Calculated properties

DFT-r2SCAN predicts that Al₂₂Mg₇O₄₀ (space group Cm, #8) has a mean Bader basin volume (Mg) of 4.7 Å³, a mean Bader basin volume (Al) of 3.3 Å³ and a mean Bader basin volume (O) of 13.5 Å³.
DFT-r2SCAN predicts that Zn₂Ir₂CaB (space group P4/mmm, #123) has a mean Bader basin volume (Ca) of 13.6 Å³, a mean Bader basin volume (Ir) of 20.4 Å³, a mean Bader basin volume (Zn) of 16.3 Å³ and a mean Bader basin volume (B) of 8.2 Å³.
DFT-r2SCAN predicts that CuCaGe (space group P6₃/mmc, #194) has a mean Bader basin volume (Ca) of 14.1 Å³, a mean Bader basin volume (Cu) of 19.7 Å³ and a mean Bader basin volume (Ge) of 27.8 Å³.
r2SCAN+rVV10 predicts that C₄H₈Cl₃GaO (space group P2₁/m, #11) has a mean Bader basin volume (Ga) of 10.4 Å³, a mean Bader basin volume (H) of 6.5 Å³, a mean Bader basin volume (C) of 8.6 Å³, a mean Bader basin volume (O) of 10.9 Å³ and a mean Bader basin volume (Cl) of 33.8 Å³.
r2SCAN+rVV10 predicts that C₁₆H₁₇NO₂S (space group P-1, #2) has a mean Bader basin volume (C) of 10.3 Å³, a mean Bader basin volume (H) of 6.1 Å³, a mean Bader basin volume (O) of 17.9 Å³, a mean Bader basin volume (N) of 13.5 Å³ and a mean Bader basin volume (S) of 5.5 Å³.
DFT-r2SCAN predicts that Ti6TaIr5 (space group Cmmm) has a mean Bader basin volume (Ti) of 9.2 Å³, a mean Bader basin volume (Ta) of 17.9 Å³ and a mean Bader basin volume (Ir) of 21.7 Å³.
DFT-r2SCAN predicts that Al₂BaGeSi (space group P3m1, #156) has a mean Bader basin volume (Ba) of 27.8 Å³, a mean Bader basin volume (Al) of 9.9 Å³, a mean Bader basin volume (Ge) of 37.4 Å³ and a mean Bader basin volume (Si) of 37.8 Å³.
r2SCAN+rVV10 gives ScCaKCl₆ (space group P-31c, #163) a mean Bader basin volume (K) of 21.6 Å³, a mean Bader basin volume (Ca) of 13.1 Å³, a mean Bader basin volume (Sc) of 9.6 Å³ and a mean Bader basin volume (Cl) of 35.1 Å³.
DFT-r2SCAN gives Sc₂CO (space group R-3m, #166) a mean Bader basin volume (Sc) of 9.2 Å³, a mean Bader basin volume (C) of 16.0 Å³ and a mean Bader basin volume (O) of 13.6 Å³.
r2SCAN+rVV10 predicts that GaIrCl6 (space group C2) has a mean Bader basin volume (Ga) of 9.2 Å³, a mean Bader basin volume (Ir) of 14.6 Å³ and a mean Bader basin volume (Cl) of 26.0 Å³.
DFT-r2SCAN predicts that ZnBa₂B₂S₆ (space group C2/m, #12) has a mean Bader basin volume (Ba) of 26.3 Å³, a mean Bader basin volume (Zn) of 12.6 Å³, a mean Bader basin volume (B) of 4.5 Å³ and a mean Bader basin volume (S) of 29.0 Å³.
DFT-r2SCAN gives NaCsSeO₄ (space group P6₃, #173) a mean Bader basin volume (Cs) of 37.0 Å³, a mean Bader basin volume (Na) of 9.2 Å³, a mean Bader basin volume (Se) of 8.6 Å³ and a mean Bader basin volume (O) of 19.6 Å³.
DFT-r2SCAN gives NbSc₂ (space group C2/m, #12) a mean Bader basin volume (Sc) of 15.7 Å³ and a mean Bader basin volume (Nb) of 34.3 Å³.
r2SCAN+rVV10 predicts that RhSiTe₃ (space group R-3, #148) has a mean Bader basin volume (Rh) of 17.7 Å³, a mean Bader basin volume (Si) of 17.3 Å³ and a mean Bader basin volume (Te) of 32.4 Å³.
r2SCAN+rVV10 predicts that Ga₂CuTe₄ (space group P-42m, #111) has a mean Bader basin volume (Cu) of 16.8 Å³, a mean Bader basin volume (Ga) of 17.8 Å³ and a mean Bader basin volume (Te) of 37.4 Å³.
DFT-r2SCAN gives CuBiCaS₃ (space group P2₁/m, #11) a mean Bader basin volume (Ca) of 13.9 Å³, a mean Bader basin volume (Bi) of 21.1 Å³, a mean Bader basin volume (Cu) of 12.8 Å³ and a mean Bader basin volume (S) of 28.4 Å³.